Formula & Symmetry & Case & Functional & Result \\
\hline
Mg$_2$ZnO$_3$ (magnesium zinc oxide) & #164 & +2.4% biaxial strain in the (0001) plane, other dimensions held & r²SCAN+D4 & energy relative to the unstrained cell 14.10 meV/atom; mean in-plane stress, positive in tension 9.559 GPa \\
Ruddlesden-Popper SnSr$_2$O$_4$ & #139 & +1% biaxial strain in the (001) plane & CHGNet 0.3.0 (machine-learned potential) & energy relative to the unstrained cell 1.522 meV/atom; mean in-plane stress, positive in tension 1.509 GPa \\
SnSiO$_4$ & #5 & +2.4% biaxial strain in the (010) plane & MACE-MPA-0+D3(BJ) (machine-learned potential) & energy relative to the unstrained cell 4.796 meV/atom; mean in-plane stress, positive in tension 1.838 GPa \\
Ba$_2$SnTiO$_6$ (barium tin titanium oxide) & #123 & +3% biaxial strain in the (110) plane & SevenNet-0 (machine-learned potential) & energy relative to the unstrained cell 20.77 meV/atom; mean in-plane stress, positive in tension 7.586 GPa \\
half-Heusler ZnLiP & - & +1.5% uniaxial strain along [110] & PET-MAD-S 1.6 (machine-learned potential) & energy relative to the unstrained cell 1.516 meV/atom; uniaxial stress, positive in tension 1.999 GPa \\
InGaO3 & R3c & +1.6% biaxial strain in the (11-20) plane, other dimensions held & DFT-PBEsol & energy relative to the unstrained cell 5.934 meV/atom; mean in-plane stress, positive in tension 5.631 GPa \\
Mo$_3$C$_2$P & #155 & -1% biaxial strain in the (0001) plane & PET-OMat-S (machine-learned potential) & energy relative to the unstrained cell 3.382 meV/atom; mean in-plane stress, positive in tension -4.678 GPa \\
BaCaTi$_2$O$_6$ (barium calcium titanium oxide) & #225 & +2% biaxial strain in the (110) plane & rigid-ion Morse (force field) & energy relative to the unstrained cell 10.26 meV/atom; mean in-plane stress, positive in tension 6.558 GPa \\
Pb$_2$HfTiO$_6$ (lead hafnium titanium oxide) & #99 & +1% uniaxial strain along [001], other dimensions held & MACE-MPA-0+D3(BJ) (machine-learned potential) & energy relative to the unstrained cell 0.579 meV/atom; uniaxial stress, positive in tension 1.307 GPa \\
WHfCSi & #160 & -2% uniaxial strain along [1-100] & MACE-MPA-0 (machine-learned potential) & energy relative to the unstrained cell 3.736 meV/atom; uniaxial stress, positive in tension -4.259 GPa \\
Sn$_2$HfGeO$_8$ & #47 & -1.6% biaxial strain in the (100) plane & DFT-PBEsol & energy relative to the unstrained cell 6.286 meV/atom; mean in-plane stress, positive in tension -5.521 GPa \\
Ga$_3$AlP$_4$ (gallium aluminum phosphide) & #8 & +3% biaxial strain in the (001) plane, other dimensions held & GFN1-xTB (tight binding) & energy relative to the unstrained cell 18.79 meV/atom; mean in-plane stress, positive in tension 4.218 GPa \\
Fe3Co4PtPd4 & Pmm2 & -2.25% biaxial strain in the (010) plane & MACE-MPA-0 (machine-learned potential) & energy relative to the unstrained cell 10.89 meV/atom; mean in-plane stress, positive in tension -5.999 GPa \\
Li$_4$BaN$_2$ (lithium barium nitride) & #141 & +1% biaxial strain in the (110) plane, other dimensions held & PET-OMat-S (machine-learned potential) & energy relative to the unstrained cell 1.100 meV/atom; mean in-plane stress, positive in tension 1.145 GPa \\
Mn3Co2Ni7 & P2/m & +1.6% biaxial strain in the (001) plane, other dimensions held & MEAM (force field) & energy relative to the unstrained cell 7.126 meV/atom; mean in-plane stress, positive in tension 6.054 GPa \\
Ta$_3$TiC$_4$ (tantalum titanium carbide) & #47 & +1.5% uniaxial strain along [010] & PET-MAD-S 1.6 (machine-learned potential) & energy relative to the unstrained cell 4.004 meV/atom; uniaxial stress, positive in tension 7.912 GPa \\